Computed values

formula; symmetry; case; method; remark; result
amorphous oxide with a metal composition of In:Ga:Zn = 1:2:1; -; "Zn atom (bonded to 4 O; 3.41 Å from the defect) at an O vacancy holding one H (charge -1; as H on metal; the missing O was bonded to 2 Ga and 1 Zn; nearest metals Ga at 1.4 Å, Ga at 2.1 Å, Zn at 2.6 Å, Ga at 2.9 Å and Ga at 3.1 Å)"; LAK on r2SCAN geometries; "such values missed their lab check; a learned potential made the glass; it may ionize in a larger cell; metals trap two of the electrons, and in HSE06 such forms are almost never as stable as charge +1"; zinc-67 quadrupolar coupling C_Q -38.0 MHz
monoclinic HfO2; P21/c; Ba on Hf's site next to F on O's site, charge 0, spin 1/2, on the O site with 3 Hf at a mean 2.08 Å, about C1 symmetry, nucleus: Ba with 1 F at 2.40 Å and 7 O at 2.40 to 3.25 Å, part of the defect, 4.43 Å from the atom with the most spin; HSE; "this charge is never the stable one; the isotropic part lacks core polarization"; "principal ¹³⁷Ba hyperfine value (smallest in size) 56.6 MHz; principal ¹³⁷Ba hyperfine value (middle in size) 57.0 MHz; principal ¹³⁷Ba hyperfine value (largest in size) 139 MHz"
amorphous oxide with a metal composition of In:Ga:Zn = 1:3:6; -; "O atom (neighbours Zn at 1.98 Å (which has 4 O), Zn at 1.99 Å (4 O), Zn at 2.01 Å (4 O), In at 2.18 Å (3 O); 1.54 Å from the defect) at an O vacancy (charge 0; the missing O was bonded to 1 In, 1 Ga and 2 Zn; nearest metals In at 1.6 Å, Ga at 1.9 Å, Zn at 2.1 Å, Zn at 2.1 Å and Zn at 3.5 Å)"; LAK ΔSCF on r2SCAN geometries; "not checked against measurements; a learned potential made the glass"; core-electron binding energy shift ΔCEBE of O 1s from the O mean in the defect-free film -0.05 eV
C interstitial near the Al2O3/4H-SiC(0001) interface; -; 4.0 Å into the amorphous Al2O3 from interface 2, the C face, (000-1), of 4H-SiC against Al2O3, bonded to 1 Al + 2 O at charge +2, bonded to 5 Al at charge -4, Fermi level at the VBM of 4H-SiC, against graphite; r²SCAN; "one site in one model; not converged with the cell's size; not checked against measurements"; "ΔHf (q = +2) 2.47 eV; ΔHf (q = +1) 3.05 eV"
α-cristobalite SiO2(101) surface with 4.9 single silanol groups/nm²; -; reaction O-H* + BH3 → O-BH2* + H2 (first ligand exchange), periodic cell with a 1.63 nm² cross section; transition-state theory on RPBE//r2SCAN+rVV10; r2SCAN+rVV10 missed its lab check on barriers; "decadic logarithm of the unimolecular rate constant (s⁻¹) for reaction of the adsorbed complex at 300 °C 3.8; decadic logarithm of the unimolecular rate constant (s⁻¹) for reaction of the adsorbed complex at 400 °C 5.0"
amorphous In-Ga-Zn oxide (In:Ga:Zn = 3:2:1); -; "O atom (bonded to 3 In and 1 Zn; 3.55 Å from the defect) at an O vacancy (charge 0; the missing O was bonded to 3 In; nearest metals In at 1.7 Å, In at 2.0 Å, In at 2.3 Å, Ga at 3.0 Å and Ga at 3.5 Å)"; r²SCAN; "such values missed their lab check; a learned potential made the glass"; "¹⁷O quadrupolar coupling constant C_Q -2.62 MHz; EFG tensor asymmetry 0.82"
zinc-blende ZnS; F-43m, #216; Ag_Zn, total spin moment of 2 μB in the +1 charge state and 1 μB in the 0 charge state; HISS; "from an extrapolated curve; such barriers missed their lab check, and real ones can be far lower"; nonradiative hole capture barrier in the Marcus approximation, charge state 0 before capture 0.03 eV
H_ad on Rh(100); -; -; r2SCAN+rVV10//rev-vdW-DF2; the same calculation in rev-vdW-DF2 missed its lab check; formation energy relative to H2(g) -0.64 eV
the aqueous cleavage of the Si-H bond of SiH(SiH3)2-H (a cluster model of silicon) by F⁻; -; 6 further explicit waters, etchant at 1 mol/L, an alternative to the lowest path found, direct path with no adduct; ωB97M-V/C-PCM//B3LYP-D4; this method missed its lab check; Gibbs free energy barrier at 25 °C (largest rise from the reactants or any preceding minimum) 127.2 kJ mol⁻¹
adsorbate-free α-Al2O3(1-102); -; "etch step *AlF2 + HF(g) → *AlF2-F + H (on 1 O), where F is shared with Al (HF splitting its H-F bond; once the site has reacted with 2 HF), periodic slab with a lateral area of 1.22 nm²"; r2SCAN+rVV10; "the saddle covers only a later part of the step; so low a frequency is only rough"; lower limit of the transition-state imaginary vibrational frequency 41 cm⁻¹
cubic In2O3; -; (N_O–Zn_In) defect complex, charge +1, spin 1/2, on the In site with 6 O at a mean 2.19 Å, about C1 symmetry, nucleus: In with 5 O at 2.09 to 2.19 Å, 3.44 Å from the atom with the most spin; PBEsol on HSE06 geometries; the isotropic part lacks core polarization; "A_iso(¹¹⁵In) -2.98 MHz; ¹¹⁵In anisotropic HF coupling A_aniso (A∥ = A_iso + 2A_aniso) 1.90 MHz"
α-GaN; -; (Al_Ga–Fe_Ga) defect complex, charge 0, spin 5/2, about C1 symmetry, nucleus: Ga with 4 N at 1.95 Å, 3.2 Å from the atom with the most spin; PBEsol on HSE06 geometries; the isotropic part lacks core polarization; "⁶⁹Ga isotropic hyperfine coupling 10.3 MHz; ⁶⁹Ga anisotropic hyperfine parameter b (A∥ = a + 2b) 1.18 MHz"
Sc substituting for one Mo atom at a depth of 4.1 Å in Si-terminated Mo3Si(110); -; -; BEEF-vdW on rescaled rev-vdW-DF2 geometries; the same calculation in rev-vdW-DF2 missed its lab check on pure metals; E_sub (Sc replacing Mo, solid Sc and Mo as references) -0.01 eV
zinc-blende GaP; F-43m, #216; Ti_Ga, charge 0, spin 1/2, about D2 symmetry, nucleus: P with 4 Ga at 2.36 Å, 5.95 Å from the atom with the most spin, mean of 4 alike; r2SCAN on HSE06 geometries; the isotropic part lacks core polarization; "³¹P isotropic hyperfine interaction a_iso 4.23 MHz; dipolar ³¹P hyperfine coupling T (A∥ = A_iso + 2T) 0.38 MHz"
amorphous In-Ga-O with In:Ga = 1:5; -; "Ga atom (bonded to 5 O; 2.95 Å from the defect) at interstitial H (charge -1; as a hydroxyl; nearest metals Ga at 2.5 Å, In at 2.7 Å, Ga at 2.7 Å, Ga at 2.9 Å and Ga at 2.9 Å)"; r²SCAN; "such values missed their lab check; a learned potential made the glass; metals trap two of the electrons, and in HSE06 such forms are almost never as stable as charge +1"; "⁷¹Ga quadrupole coupling C_Q (eQV_zz/h) -9.8 MHz; EFG tensor asymmetry 0.81"
pre-reactive complex for the protonolysis reaction Ga(OH)2F + H2O → Ga(OH)3 + HF in the gas phase; -; multiplicity: singlet; ωB97M-V//ωB97X-D3(BJ); not checked against measurements; H(298 K) − ΣH(free reactants, 298 K) -78.6 kJ mol⁻¹